First-principles data

Within r²SCAN+rVV10, Ag2ZnI3Br (Pmn21) is found to have a Zn–Br nearest-neighbor distance of 2.42 Å, a Zn–I nearest-neighbor distance of 2.61 Å and an Ag–Br nearest-neighbor distance of 2.74 Å.
Lu₅Si₃ (P6₃/mcm, no. 193) was studied in r2SCAN meta-GGA, where its real dielectric function ε1(633 nm) equals 5.7 and its absorptive part ε2 of the complex permittivity for 633 nm light equals 22.
YHfAg4 (P4/mmm) was studied in r2SCAN meta-GGA, where its d ln M/d ln V equals 0.56 and its hydrostatic bulk modulus equals 103 GPa.
Within r²SCAN+rVV10, LaIn₂GaI₆ (R3, no. 146) is found to have an occupation n_5d per La atom of 1.7, an occupation n_4f per La atom of 0.2, a centre of gravity of the occupied La 4f states with respect to the top of the valence band of -1.50 eV, an occupation n_5s per In atom of 2.0, a centre of gravity of the occupied In 5s states with respect to the top of the valence band of -2.78 eV and an occupation n_5p per In atom of 0.9.
Y₄AuPSe₂ (P2/m, no. 10) was studied in r2SCAN meta-GGA, where its unscreened intraband plasma energy equals 2.71 eV, its lowest bare plasma energy over all polarisations equals 2.40 eV, its energy of the lowest plasmon mode equals 15.73 eV, its solar absorptivity of the opaque material equals 57 %, its luminous transmittance T_lum for a 10 nm thin film equals 57 % and its hyperbolic bandwidth equals 0.00 eV.
Within r2SCAN meta-GGA, Pd₇Pt₂Bi₂ (Imm2, no. 44) is found to have an interband part of Im ε(ω) at a photon energy of 0.5 eV of 114, an interband part of Im ε(ω) at a photon energy of 0.75 eV of 79, an interband part of Im ε(ω) at a photon energy of 1 eV of 56, an interband part of Im ε(ω) at a photon energy of 1.25 eV of 41, an interband part of Im ε(ω) at a photon energy of 1.5 eV of 34 and an interband part of Im ε(ω) at a photon energy of 2 eV of 21.
Co₃Ir₅ (Cmmm, no. 65) was studied in r2SCAN meta-GGA, where its calculated E_gap with SO coupling equals 0.00 eV.
NiTi(PO₄)₂ (R3, no. 146) was studied in r²SCAN+U, where its me* (∥ ab) equals 41 mₑ and its effective mass of electrons along the crystallographic c axis equals 14 mₑ.
Within r2SCAN meta-GGA, Zr₃PtAl₃Si₂ (P6̄2m, no. 189) is found to have a Vzz(Zr) of 1.31 ×10²¹ V/m², an electric field gradient asymmetry η at the zirconium nucleus of 0.60, a magnitude of the Zr quadrupole coupling constant of 5.57 MHz, a highest-frequency Zr NQR line of 1.58 MHz, a Vzz(Al) of -1.52 ×10²¹ V/m² and an electric field gradient asymmetry η at the aluminum nucleus of 0.29.
Within HSE06 hybrid DFT, C₂H₅N₃NaO₄PS (P1̄, no. 2) is found to have a calculated band gap of 4.93 eV.
Within HSE06 hybrid DFT, C₁₆H₂₀CaO₁₂P₂ (P1̄, no. 2) is found to have a calculated direct gap Eg^dir of 4.25 eV and a calculated E_gap with SO coupling of 4.25 eV.
Within r2SCAN meta-GGA, Y₄AuGaO (Cmcm, no. 63) is found to have a DOS(EF) of 0.12 per eV per atom.
Within r2SCAN meta-GGA, NiRh₄Zn₂Sn (P4/mmm, no. 123) is found to have a volume of 13.9 Å^3/atom.
La₂Ag₅Zn₅ (Pmmm, no. 47) was studied in r2SCAN meta-GGA, where its interband part of Im ε(ω) at a photon energy of 3 eV equals 7.5 and its interband part of Im ε(ω) at a photon energy of 5 eV equals 6.1.
Within r2SCAN meta-GGA, Rb₄TlLa₃O₈ (R3̄m, no. 166) is found to have an occupation n_4p per Rb atom of 5.9, a centre of gravity of the occupied Rb 4p states with respect to the top of the valence band of -9.98 eV, an occupation n_6s per Tl atom of 0.9, a centre of gravity of the occupied Tl 6s states with respect to the top of the valence band of -4.65 eV, an occupation n_6p per Tl atom of 0.8 and a centre of gravity of the occupied Tl 6p states with respect to the top of the valence band of -1.91 eV.
Ba2AuAl6Si4 (R-3m) was studied in r2SCAN meta-GGA, where its Al–Si nearest-neighbor distance equals 2.54 Å, its Au–Al nearest-neighbor distance equals 2.59 Å and its Ba–Si nearest-neighbor distance equals 3.32 Å.
Co₂GeAs (P2₁/c, no. 14) was studied in r2SCAN meta-GGA, where its calculated band gap equals 0.00 eV.
Within r2SCAN meta-GGA, PtIn₅ (I4/mcm, no. 140) is found to have a Bader volume averaged over Pt sites of 24.0 Å^3 and a Bader volume averaged over In sites of 23.0 Å^3.
Y₂ScZrO (P4/mmm, no. 123) was studied in r2SCAN meta-GGA, where its absorption cross section per particle volume (C_abs/V) for a small sphere immersed in water, 400 to 700 nm equals 20 μm²/μm³ and its absorption cross section per particle volume (C_abs/V) for a small sphere immersed in water, 700 to 1350 nm equals 6.2 μm²/μm³.
Cs₂SBr₆ (Fm3̄m, no. 225) was studied in r²SCAN+rVV10 shifted to the HSE06 gap, where its coefficient of direct absorption for 589 nm light equals 0.00 per μm and its photovoltaic efficiency limit of a 0.5 μm film from direct optical transitions equals 11.4 %.
MgCu5 (P-62m) was studied in r2SCAN meta-GGA, where its real dielectric function ε1(633 nm) equals -16 and its absorptive part ε2 of the complex permittivity for 633 nm light equals 8.2.
Within r2SCAN meta-GGA, NbPd₄Ge (C2/c, no. 15) is found to have a magnitude of the Ge quadrupole coupling constant of 21.9 MHz and a highest-frequency Ge NQR line of 3.64 MHz.
Within r2SCAN meta-GGA, Sr₃In₄Ge₂ (C2/m, no. 12) is found to have an elastic stiffness C46 of 2.2 GPa.
Within r²SCAN+rVV10, In₃Sb (Pmmm, no. 47) is found to have a Bader volume averaged over In sites of 25.4 Å^3 and a Bader volume averaged over Sb sites of 30.2 Å^3.